Calculated properties

DFT (r2SCAN) run on monoclinic YAl3N4 (Cm, monoclinic), Ru(Al) center, alloy with ordered site occupancy, 2a crystallographic site with 4 adjacent nitrogen atoms, 1.95 Å away on average finished: Q_Bader(Ru), q = +3 = 1.54 e, Q_Bader(Ru), q = +2 = 1.36 e, Q_Bader(Ru), q = +1 = 1.16 e, Q_Bader(Ru), q = 0 = 0.92 e, Q_Bader(Ru), q = -1 = 0.68 e
DFT (r2SCAN) run on cuprite Cu2O, Ru(Cu) center finished: Q_Bader(Ru), q = +1 = 0.58 e, Q_Bader(Ru), q = 0 = 0.43 e, Q_Bader(Ru), q = -1 = 0.29 e
DFT (r2SCAN) run on cubic BAs (F-43m), Ru on B's site finished: Q_Bader(Ru), q = +1 = -0.07 e, Q_Bader(Ru), q = 0 = -0.14 e, Q_Bader(Ru), q = -1 = -0.21 e
DFT (r2SCAN) run on zinc blende Ge0.5Si0.5, Ru(Ge) center finished: Q_Bader(Ru), q = 0 = -1.20 e, Q_Bader(Ru), q = -1 = -1.33 e
DFT (r2SCAN) run on cubic CdS (F-43m, cubic), Ru(i) center finished: Q_Bader(Ru), q = +3 = 0.87 e, Q_Bader(Ru), q = +2 = 0.67 e, Q_Bader(Ru), q = +1 = 0.41 e, Q_Bader(Ru), q = 0 = 0.16 e
r2SCAN+rVV10 run on cubic ZnTe (F-43m, cubic), Ru(Zn) center finished: Q_Bader(Ru), q = +2 = 0.14 e, Q_Bader(Ru), q = +1 = 0.15 e, Q_Bader(Ru), q = 0 = 0.14 e, Q_Bader(Ru), q = -1 = 0.08 e
r2SCAN+rVV10 run on α-SnO (P4/nmm, tetragonal), Ru(i) center finished: Q_Bader(Ru), q = +2 = -0.05 e, Q_Bader(Ru), q = +1 = -0.37 e
DFT (r2SCAN) run on monoclinic ZrO2 (P21/c), Ru on Zr's site finished: Q_Bader(Ru), q = +4 = 2.37 e, Q_Bader(Ru), q = +3 = 2.31 e, Q_Bader(Ru), q = +2 = 2.24 e, Q_Bader(Ru), q = +1 = 2.16 e, Q_Bader(Ru), q = 0 = 1.89 e, Q_Bader(Ru), q = -1 = 1.57 e
DFT (r2SCAN) run on wurtzite ZnO (P63mc), interstitial Ru (remark: this charge state isn't settled) finished: Q_Bader(Ru), q = +4 = 1.70 e, Q_Bader(Ru), q = +3 = 1.33 e, Q_Bader(Ru), q = +2 = 0.95 e, Q_Bader(Ru), q = +1 = 0.67 e, Q_Bader(Ru), q = 0 = 0.32 e
r2SCAN+rVV10 run on cubic ordered InAs0.25P0.75 (P-43m, cubic), Ru(i) center, alloy with ordered site occupancies finished: Q_Bader(Ru), q = +2 = 0.21 e, Q_Bader(Ru), q = +1 = 0.07 e, Q_Bader(Ru), q = 0 = -0.11 e
r2SCAN+rVV10 run on 2H-MoSe2 (P63/mmc), Ru on Mo's site finished: Q_Bader(Ru), q = +2 = 0.35 e, Q_Bader(Ru), q = +1 = 0.36 e, Q_Bader(Ru), q = 0 = 0.33 e, Q_Bader(Ru), q = -1 = 0.35 e
r2SCAN+rVV10 run on rhombohedral InSe, Ru(i) center finished: Q_Bader(Ru), q = +1 = -0.36 e, Q_Bader(Ru), q = 0 = -0.56 e, Q_Bader(Ru), q = -1 = -0.61 e
DFT (r2SCAN) run on B3 AlP, Ru(Al) center finished: Q_Bader(Ru), q = +1 = 0.26 e, Q_Bader(Ru), q = 0 = 0.23 e
r2SCAN+rVV10 run on (0001) surface of ruthenium with one adatom, added Ru atom (originally bonded to 3 Ru) carrying 3 acac, 1.57 nm² surface cell (remark: crowded by its periodic images; its electronic state is in doubt) finished: Bader atomic charge of Ru = 0.94 e, sum of the Bader charges of the ligands = -2.45 e, Δz of the Ru atom (positive outward) = 0.44 Å, shortest Ru–surface bond length = 2.44 Å, remaining back-bond count of the Ru atom to the surface = 3